Computed values

| Formula | Space group | Case | Theory | Remark | Result |
|---|---|---|---|---|---|
| Pt4Cu5Ge | P-1 | neutral Pt vacancy (next to 8 Cu, 1 Ge and 3 Pt), 30-atom cell, from the pure elements | HSE06 | doubtful: it includes the strain energy of another functional's geometry | formation energy 1.72 eV |
| Ti5Ru4Al | P4/mmm | - | SG4 | - | density of states within about 0.4 eV of the Fermi level 0.605 states/eV per atom |
| rhombohedral O3 Os1 Tl1 | R-3, No. 148 | (11-20)-oriented surface, film 10.9 angstroms in thickness | PBEsol | - | mean distance to the nearest neighbour 2.018 Å; distance between the film's outermost nuclei 10.27 Å; shortest distance between two atoms 1.752 Å |
| tetragonal Pd5 Sc1 Zn4 | P4/mmm, No. 123 | (110)-oriented surface, film 9.0 angstroms in thickness | PBEsol | - | surface energy 1.24 J/m² |